{"compound": "Ge(100)-(2×1) with the dangling bond of each dimer atom saturated by H", "system": "band of the skeletal bend at N bonded to two C and Hf (mixed with the skeletal bend at Hf bonded to Ge and three N; torsion of CH3 bonded to N; one mode per cell) at the reacting site after the step Ge-H* + Hf(NMe2)4 → Ge-Hf(NMe2)3* + HNMe2, in-plane cell area of 1.3 nm²", "method": "PBEsol", "remark": "not checked against measurements; the product may have lower forms", "IR intensity per cell with the field normal to the surface [km/mol]": 1.3}
{"compound": "CF/H/Si0.5Ge0.5(100)-(2×1) with 1 ML H, i.e. one H per surface dimer atom", "system": "coverage 0.82 per nm², reacted: CHF (with H from the surface, on Ge and Si)", "method": "r2SCAN+rVV10", "remark": "one random arrangement of the alloy", "shortest interfacial C-Ge bond, adsorbate C to substrate Ge [Å]": 2.02, "shortest interfacial C-Si bond, adsorbate C to substrate Si [Å]": 1.92, "shortest interfacial C-H bond, adsorbate C to substrate H [Å]": 1.10}